{"compound": "NaSi₅N₇", "space_group": "P6₃mc", "method": "G₀W₀@r2SCAN", "theoretical smallest direct gap from G0W0 with spin-orbit coupling [eV]": 2.64, "theoretical G0W0+SOC direct–fundamental gap difference [eV]": 0.06}